Simulation summary

Sc9Al3N2 (P-3m1), -1.5% biaxial strain in the (0001) plane by DFT-PBEsol -> electronic DOS in a window of about ±0.4 eV centered on the Fermi energy 0.735 states/eV per atom, strain-induced change in total energy 5.897 meV atom⁻¹, ⟨σ∥⟩ (tension positive) -3.506 GPa
VZrPt2S8 (P3m1) by rev-vdW-DF2 -> electronic DOS in a window of about ±0.4 eV centered on the Fermi energy 0.309 states/eV per atom, degree of spin polarisation around EF 59.81 %, maximum local spin moment 1.204 μB
Zr5CrN6 (C2/m), on the lattice of Ti5CrN6 by DFT-HSE06 -> electronic DOS in a window of about ±0.4 eV centered on the Fermi energy 0.350 states/eV per atom
MgAg2TeSe4 (P2/m) by WC -> electronic DOS in a window of about ±0.4 eV centered on the Fermi energy 0.327 states/eV per atom
MgGe6 (Cmcm), on the lattice of NaGe6 by DFT-HSE06 -> electronic DOS in a window of about ±0.4 eV centered on the Fermi energy 0.262 states/eV per atom
Ti5Ni6Al (Immm) by DFT-r2SCAN -> electronic DOS in a window of about ±0.4 eV centered on the Fermi energy 1.029 states/eV per atom
Y6AsP4Bi (C2/m), +1.6% uniaxial strain along [001], other dimensions held by DFT-HSE06 -> electronic DOS in a window of about ±0.4 eV centered on the Fermi energy 0.078 states/eV per atom
NbTa3C2 (C2/m), +1.5% biaxial strain in the (001) plane by DFT-r2SCAN -> electronic DOS in a window of about ±0.4 eV centered on the Fermi energy 0.273 states/eV per atom, strain-induced change in total energy 9.360 meV atom⁻¹, ⟨σ∥⟩ (tension positive) 7.141 GPa
Ni6Au2SnPb11 (Pm) by DFT-r2SCAN -> electronic DOS in a window of about ±0.4 eV centered on the Fermi energy 0.469 states/eV per atom
TiNbSe4 (C2/m) by DFT-HSE06 (remark: doubtful: the average over energy may be far from the value at the Fermi level itself, and can even change the other way) -> electronic DOS in a window of about ±0.4 eV centered on the Fermi energy 0.292 states/eV per atom
Ag2Sb2MnSe6 (C2), C2 order with 67% unlike pairs by DFT-PBEsol -> electronic DOS in a window of about ±0.4 eV centered on the Fermi energy 0.336 states/eV per atom, degree of spin polarisation around EF 41.79 %, maximum local spin moment 3.334 μB, ΔE relative to the C2/m configuration 1.670 meV atom⁻¹
Fe13Ge3 (Pm-3m), +3% uniaxial strain along [111], other dimensions held by DFT-HSE06 -> electronic DOS in a window of about ±0.4 eV centered on the Fermi energy 0.307 states/eV per atom, degree of spin polarisation around EF -24.27 %, maximum local spin moment 3.169 μB
Cu6Hf2TaAs6 (P-31m), +3% biaxial strain in the (11-20) plane, other dimensions held by DFT-PBEsol -> electronic DOS in a window of about ±0.4 eV centered on the Fermi energy 0.385 states/eV per atom, strain-induced change in total energy 24.72 meV atom⁻¹, ⟨σ∥⟩ (tension positive) 7.569 GPa
MnAl12 (Im-3) by OFR2 -> electronic DOS in a window of about ±0.4 eV centered on the Fermi energy 0.290 states/eV per atom
Ba2Nb5O9 (P4/mmm), +1% biaxial strain in the (001) plane by DFT-PBEsol -> electronic DOS in a window of about ±0.4 eV centered on the Fermi energy 0.211 states/eV per atom, strain-induced change in total energy 3.562 meV atom⁻¹, ⟨σ∥⟩ (tension positive) 4.273 GPa
In5Ga3P8 (C2/m) by r2SCAN+rVV10 (remark: doubtful) -> electronic DOS in a window of about ±0.4 eV centered on the Fermi energy 0.420 states/eV per atom